{"formula": "CsHgSbSe3", "sg": "Cmc21", "case": "-2% biaxial strain in the (100) plane", "xc": "PET-OMat-S (machine-learned potential)", "ΔE vs. the undeformed cell [meV/atom]": 2.367, "average in-plane stress (σxx + σyy)/2 (tensile > 0) [GPa]": -0.585}
{"formula": "WMoTe4", "sg": "P-6m2", "xc": "DFT-LDA", "electron band mass [mₑ]": 0.45}